Simulation summary

PBE0-D3(BJ)//ωB97X-D3(BJ) predicts that the SiH₂ICH₂CH₃···Al(C₂H₅)₂I product complex formed by gas-phase ligand exchange between SiH₂I₂ and Al(C₂H₅)₃ (total electron spin 0) (remark: not checked against measurements) has an enthalpy at 298 K relative to the separated reactants of -153.2 kJ/mol.
PW6B95-D3(BJ)//ωB97X-D3(BJ) gives the reactant complex of the gas-phase abstraction Al(CH3CH(CH3)O)(CH3)2 + Br → Al(CH3C(CH3)O)(CH3)2 + HBr (doublet state) (remark: not checked against measurements) an enthalpy at 298 K relative to the separated reactants of -130.3 kJ/mol.
PW6B95-D3(BJ)//ωB97X-D3(BJ) predicts that the reactant complex of the gas-phase abstraction Ru(MeCp)2 + CH3 → Ru(cyclo[C(CH2)CHCHCHCH])(MeCp) + CH4 (doublet state) (remark: not checked against measurements) has an enthalpy at 298 K relative to the separated reactants of -0.8 kJ/mol.
r2SCAN-D4//ωB97X-D3(BJ) gives a gas-phase ligand-exchange intermediate (reactants WBr₅ + TiCl₄, products WBr₄Cl + TiBrCl₃) (doublet, old and new bonds both present) (remark: not checked against measurements; strong spin-orbit coupling is left out) an enthalpy at 298 K relative to the separated reactants of -14.1 kJ/mol.
r2SCAN-D4//ωB97X-D3(BJ) gives the encounter complex of MoBr₄ and (CH₃)₃CNH₂ in the gas-phase protolysis yielding Mo((CH₃)₃CNH)Br₃ and HBr (S = 1) (remark: not checked against measurements) an enthalpy at 298 K relative to the separated reactants of -89.2 kJ/mol.
PBE0-D3(BJ)//ωB97X-D3(BJ) gives the encounter complex of the gas-phase protolysis SnCl₂ + CH₃C(O)OH → Sn(CH₃C(O)O)Cl + HCl (total electron spin 0) (remark: not checked against measurements) an enthalpy at 298 K relative to the separated reactants of -89.9 kJ/mol.
r2SCAN-D4//ωB97X-D3(BJ) gives the reactant-side complex (gas-phase insertion, SiH₃N(CH₃)₂ + SiHCl → CH₃N(CH₃)SiH₂SiH₂Cl) (total electron spin 0) (remark: not checked against measurements) an enthalpy at 298 K relative to the separated reactants of -114.2 kJ/mol.
PW6B95-D3(BJ)//ωB97X-D3(BJ) gives the encounter complex of RhCl(CO)₂ and CH₃C(O)OH in the gas-phase protolysis yielding Rh(CH₃C(O)O)(CO)₂ and HCl (total electron spin 0) (remark: not checked against measurements) an enthalpy at 298 K relative to the separated reactants of -133.1 kJ/mol.
PBE0-D3(BJ)//ωB97X-D3(BJ) gives the pre-reactive complex of the gas-phase protonolysis reaction MoO₂I₂ + (CH₃)₃CNH₂ -> MoO₂((CH₃)₃CNH)I + HI (total electron spin 0) (remark: not checked against measurements) an enthalpy at 298 K relative to the separated reactants of -76.7 kJ/mol.
PW6B95-D3(BJ)//ωB97X-D3(BJ) predicts that the product complex of the gas-phase ligand exchange MoCl5 + Al(N(CH3)2)3 → Mo(N(CH3)2)Cl4 + Al(N(CH3)2)2Cl (doublet) (remark: not checked against measurements) has an enthalpy at 298 K relative to the separated reactants of -234.5 kJ/mol.
PBE0-D3(BJ)//ωB97X-D3(BJ) predicts that the encounter complex of the gas-phase oxidative addition Rh(Me-amd)(CO)₂ + SiH₂Cl₂ -> RhH(Me-amd)(SiHCl₂)(CO)₂ (singlet; Me-amd: N,N'-dimethylacetamidinate) (remark: not checked against measurements) has an enthalpy at 298 K relative to the separated reactants of -26.9 kJ/mol.
ωB97M-V//ωB97X-D3(BJ) gives the reactant complex of the gas-phase oxidative addition RuH2(PF3)3 + CH3CH2I → RuH2(C2H5)I(PF3)3 (singlet) (remark: not checked against measurements) an enthalpy at 298 K relative to the separated reactants of -114.2 kJ/mol.
ωB97M-V//ωB97X-D3(BJ) predicts that the ReClF₅···AlCl₂F product complex formed by gas-phase ligand exchange between ReF₆ and AlCl₃ (doublet state) (remark: not checked against measurements; strong spin-orbit coupling is left out) has an enthalpy at 298 K relative to the separated reactants of -72.3 kJ/mol.
ωB97M-V//ωB97X-D3(BJ) predicts that an intermediate of the gas-phase ligand exchange Rh(hfac)(CO)2 + BH3 → RhH(CO)2 + BH2OC(CF3)(CHC(CF3)(O)) (singlet, with both the old and the new bonds; hfac: hexafluoroacetylacetonate) (remark: not checked against measurements) has an enthalpy at 298 K relative to the separated reactants of -57.2 kJ/mol.
r2SCAN-D4//ωB97X-D3(BJ) predicts that the gas-phase AlH(CH₃)₂···SiH(CH₃)₃ adduct formed prior to ligand exchange to AlH₂(CH₃) and Si(CH₃)₄ (total electron spin 0) (remark: not checked against measurements) has an enthalpy at 298 K relative to the separated reactants of -37.0 kJ/mol.
PW6B95-D3(BJ)//ωB97X-D3(BJ) gives an intermediate of the gas-phase silylation Rh(Me-amd)(CO)2 + Si2H6 → Rh(SiH3)(CO)2 + SiH3N(C(CH3)(NCH3))(CH3) (singlet, whose only reacting bonds are the old Rh-N and the new Rh-Si; Me-amd: N,N'-dimethylacetamidinate) (remark: not checked against measurements) an enthalpy at 298 K relative to the separated reactants of -53.7 kJ/mol.
ωB97M-V//ωB97X-D3(BJ) gives the reactant-side complex (gas-phase insertion, CoCl₂ + SiF₂ → Co(SiClF₂)Cl) (spin quartet) (remark: not checked against measurements) an enthalpy at 298 K relative to the separated reactants of -57.5 kJ/mol.
r2SCAN-D4//ωB97X-D3(BJ) gives the reactant complex of the gas-phase abstraction Rh(EtCp)(chd) + CH3 → Rh(cyclo[CH2CHCHCHCHCH])(EtCp) + CH4 (doublet; chd: 1,3-cyclohexadiene) (remark: not checked against measurements) an enthalpy at 298 K relative to the separated reactants of -2.2 kJ/mol.
ωB97M-V//ωB97X-D3(BJ) gives the product complex of the gas-phase ligand exchange WF6 + GeH4 → WHF5 + GeH3F (singlet) (remark: not checked against measurements) an enthalpy at 298 K relative to the separated reactants of 71.5 kJ/mol.
PBE0-D3(BJ)//ωB97X-D3(BJ) gives the product complex (PC) of the gas-phase protolysis reaction Sc(N(CH₃)₂)3 + HCOOH → Sc(N(CH₃)₂)2(HCOO) + HN(CH₃)₂ (total electron spin 0) (remark: not checked against measurements) an enthalpy at 298 K relative to the separated reactants of -261.5 kJ/mol.
r2SCAN-D4//ωB97X-D3(BJ) gives the reactant complex of the gas-phase abstraction Ni(Me-amd)2 + H → Ni(CH3NC(CH3)NCH2)(Me-amd) + H2 (doublet; Me-amd: N,N'-dimethylacetamidinate) (remark: not checked against measurements) an enthalpy at 298 K relative to the separated reactants of -135.3 kJ/mol.
PW6B95-D3(BJ)//ωB97X-D3(BJ) (ωB97X-V for some structures) gives the reactant complex of the gas-phase ligand exchange MoO2(acac)2 + Al(CH3)2Cl → MoO2(acac)Cl + Al(acac)(CH3)2 (singlet; acac: acetylacetonate) (remark: not checked against measurements) an enthalpy at 298 K relative to the separated reactants of -131.9 kJ/mol.
PBE0-D3(BJ)//ωB97X-D3(BJ) gives an intermediate of the gas-phase protolysis Ta(NH2)I4 + NH3 → Ta(NH2)2I3 + HI (singlet, whose only reacting bonds are the old H-N and the new Ta-N) (remark: not checked against measurements) an enthalpy at 298 K relative to the separated reactants of -11.9 kJ/mol.
PBE0-D3(BJ)//ωB97X-D3(BJ) predicts that the Hf(CH₃)F₃···Ga(CH₃)₂F product complex formed by gas-phase ligand exchange between HfF₄ and Ga(CH₃)₃ (total electron spin 0) (remark: not checked against measurements) has an enthalpy at 298 K relative to the separated reactants of -55.0 kJ/mol.
PW6B95-D3(BJ)//ωB97X-D3(BJ) gives the reactant complex of the gas-phase abstraction Pt(MeCp)(CH3)3 + Br → Pt(MeCp)(CH2)(CH3)2 + HBr (doublet) (remark: not checked against measurements) an enthalpy at 298 K relative to the separated reactants of -73.1 kJ/mol.
PW6B95-D3(BJ)//ωB97X-D3(BJ) predicts that the reactant complex of the gas-phase protolysis SiH3N(CH3)2 + CH3C(O)OH → SiH2(N(CH3)2)(OC(CH3)(O)) + H2 (singlet) (remark: not checked against measurements) has an enthalpy at 298 K relative to the separated reactants of -32.5 kJ/mol.
PBE0-D3(BJ)//ωB97X-D3(BJ) predicts that the reactant complex of the gas-phase ligand exchange Cu(dmap)2 + Al(CH3)3 → Cu(dmap)(CH3) + Al(dmap)(CH3)2 (doublet; dmap: 1-dimethylamino-2-propoxide) (remark: not checked against measurements) has an enthalpy at 298 K relative to the separated reactants of -148.1 kJ/mol.
ωB97M-V//ωB97X-D3(BJ) gives the reactant complex of the gas-phase reaction Hf(CH3O)(MeCp)2(CH3) + HOSiH2OSiH2OH → Hf(OSiH2OSiH2OH)(MeCp)2(CH3) + CH3OH (singlet; path: proton relay through the neighboring OH; second reactant: a molecular model of a pair of neighbouring silanols; surface modeled: silica) (remark: not checked against measurements) an enthalpy at 298 K relative to the separated reactants of -58.6 kJ/mol.
PBE0-D3(BJ)//ωB97X-D3(BJ) predicts that the reactant complex of the gas-phase protolysis RuOF₄ + (CH₃)₃CNH₂ → RuO((CH₃)₃CNH)F₃ + HF (total electron spin 0) (remark: not checked against measurements) has an enthalpy at 298 K relative to the separated reactants of -113.1 kJ/mol.
PW6B95-D3(BJ)//ωB97X-D3(BJ) gives the gas-phase Sn(C₂H₅)Cl₃···Zn(C₂H₅)₂ adduct formed prior to ligand exchange to Sn(C₂H₅)₂Cl₂ and Zn(C₂H₅)Cl (total electron spin 0) (remark: not checked against measurements) an enthalpy at 298 K relative to the separated reactants of -29.0 kJ/mol.
PBE0-D3(BJ)//ωB97X-D3(BJ) gives the reactant complex of the gas-phase abstraction Ni(tmeda)Cl2 + O → Ni(CH3N(CH2)CH2CH2N(CH3)CH3)Cl2 + OH (triplet; tmeda: tetramethylethylenediamine) (remark: not checked against measurements; spin-contaminated) an enthalpy at 298 K relative to the separated reactants of -80.1 kJ/mol.
PBE0-D3(BJ)//ωB97X-D3(BJ) gives an intermediate of the gas-phase ligand exchange Ti(N(CH3)2)2Cl2 + BH3 → TiH(N(CH3)2)Cl2 + BH2N(CH3)2 (S = 0, new bonds formed and old bonds not yet broken) (remark: not checked against measurements) an enthalpy at 298 K relative to the separated reactants of -177.0 kJ/mol.